According to PET-OMAD-S (machine-learned potential), NbZrW2C4 (P2/m, No. 10) has a G_H of 152.2 GPa, an E_VRH of 389.2 GPa, a Poisson's ratio (Voigt–Reuss–Hill average) of 0.279, a longitudinal wave speed c_L in a polycrystal of 6.601 km s⁻¹, an aggregate shear-wave velocity V_S of 3.657 km s⁻¹ and a Θ_D (elastic) of 546.3 K. At the PET-MAD-S 1.6+D3(BJ) (machine-learned potential) level, ScInBr6 (Fm-3m, No. 225) shows a G_H of 15.49 GPa, an E_VRH of 40.72 GPa, an elastic tensor component C11 of 78.59 GPa, an elastic tensor component C12 of 15.50 GPa, an elastic tensor component C44 of 9.21 GPa and a Poisson's ratio (Voigt–Reuss–Hill average) of 0.314. At the PET-OMat-S (machine-learned potential) level, Ti5Ru3 (P4/mmm) shows a G_H of 83.40 GPa, an E_VRH of 214.8 GPa, an elastic tensor component C11 of 321.2 GPa, an elastic tensor component C12 of 92.21 GPa, an elastic tensor component C13 of 102.0 GPa and an elastic tensor component C33 of 282.6 GPa. According to PET-OMat-S (machine-learned potential), HfCr4Zn3 (P4/mmm, No. 123) (at the lattice parameters of HfCr4Al3) has a G_H of 57.45 GPa, an E_VRH of 147.4 GPa, an elastic tensor component C11 of 159.4 GPa, an elastic tensor component C12 of 98.58 GPa, an elastic tensor component C13 of 87.04 GPa and an elastic tensor component C33 of 154.9 GPa. At the Stillinger-Weber (force field) level, ordered Cd0.375Zn0.625S0.75Te0.25 (P3m1, No. 156) shows a G_H of 37.64 GPa, an E_VRH of 98.60 GPa, an elastic tensor component C11 of 154.7 GPa, an elastic tensor component C12 of 67.44 GPa, an elastic tensor component C13 of 52.85 GPa and an elastic tensor component C33 of 128.3 GPa. According to EAM (force field), TiMo7 (Cmmm) has a G_H of 107.4 GPa, an E_VRH of 279.4 GPa, a Poisson's ratio (Voigt–Reuss–Hill average) of 0.301, a longitudinal wave speed c_L in a polycrystal of 6.319 km s⁻¹, an aggregate shear-wave velocity V_S of 3.374 km s⁻¹ and a Θ_D (elastic) of 446.9 K. At the PET-OMat-S (machine-learned potential) level, VW7 (P4/mmm, No. 123) shows a G_H of 126.1 GPa, an E_VRH of 329.2 GPa, an elastic tensor component C11 of 446.6 GPa, an elastic tensor component C12 of 209.3 GPa, an elastic tensor component C13 of 187.9 GPa and an elastic tensor component C33 of 471.0 GPa. According to PET-OMat-S (machine-learned potential), La2Cr2C3 (C2/m, No. 12) has a G_H of 35.00 GPa, an E_VRH of 94.28 GPa, a Poisson's ratio (Voigt–Reuss–Hill average) of 0.347, a longitudinal wave speed c_L in a polycrystal of 4.725 km s⁻¹, an aggregate shear-wave velocity V_S of 2.288 km s⁻¹ and a Θ_D (elastic) of 311.6 K. According to PET-MAD-S 1.6 (machine-learned potential), In4Ga2P3As3 (P-4m2, No. 115) has a G_H of 32.93 GPa, an E_VRH of 84.11 GPa, an elastic tensor component C11 of 112.4 GPa, an elastic tensor component C12 of 26.61 GPa, an elastic tensor component C13 of 48.15 GPa and an elastic tensor component C33 of 95.46 GPa. According to EAM (force field), TaMoCo5Pt (P1) has a G_H of 43.99 GPa, an E_VRH of 121.9 GPa, a largest normal-mode wavenumber at the simulation cell's Brillouin-zone center of 289.7 cm⁻¹, an energy per atom referenced to the Amm2 atomic arrangement of -0.208 meV/atom, a Poisson's ratio (Voigt–Reuss–Hill average) of 0.385 and a longitudinal wave speed c_L in a polycrystal of 4.340 km s⁻¹. At the MACE-MPA-0 (machine-learned potential) level, Sc2ZrCo3 (P4/mmm) shows a G_H of 55.31 GPa, an E_VRH of 143.8 GPa, an elastic tensor component C11 of 218.0 GPa, an elastic tensor component C12 of 76.22 GPa, an elastic tensor component C13 of 70.28 GPa and an elastic tensor component C33 of 211.6 GPa. At the SevenNet-l3i5 (machine-learned potential) level, Ru4Ni5 (I4/mmm, No. 139) (at the lattice parameters of Ru4Ir5) shows a G_H of 37.67 GPa, an E_VRH of 99.82 GPa, an elastic tensor component C11 of 134.2 GPa, an elastic tensor component C12 of 75.71 GPa, an elastic tensor component C13 of 73.08 GPa and an elastic tensor component C33 of 142.9 GPa. At the PET-OMAD-S (machine-learned potential) level, Cs2AgSnBr5Cl (I4mm, No. 107) shows a G_H of 11.30 GPa, an E_VRH of 29.87 GPa, an elastic tensor component C11 of 40.66 GPa, an elastic tensor component C12 of 24.46 GPa, an elastic tensor component C13 of 18.42 GPa and an elastic tensor component C33 of 46.98 GPa. According to PET-OMat-S (machine-learned potential), Sc4RuRh (I422) (at 4 GPa) has a G_H of 24.77 GPa, an E_VRH of 68.87 GPa, an elastic tensor component C11 of 145.6 GPa, an elastic tensor component C12 of 99.23 GPa, an elastic tensor component C13 of 66.06 GPa and an elastic tensor component C33 of 185.5 GPa. At the PET-MAD-S 1.6 (machine-learned potential) level, KAlS2 (C2, No. 5) shows a G_H of 7.92 GPa, an E_VRH of 20.71 GPa, a Poisson's ratio (Voigt–Reuss–Hill average) of 0.307, a longitudinal wave speed c_L in a polycrystal of 3.993 km s⁻¹, an aggregate shear-wave velocity V_S of 2.108 km s⁻¹ and a Θ_D (elastic) of 225.0 K. According to MACE-MPA-0+D3(BJ) (machine-learned potential), C2H8Cl2N4Se2Zn (P-1, No. 2) has a G_H of 4.44 GPa, an E_VRH of 12.00 GPa and a Poisson's ratio (Voigt–Reuss–Hill average) of 0.352.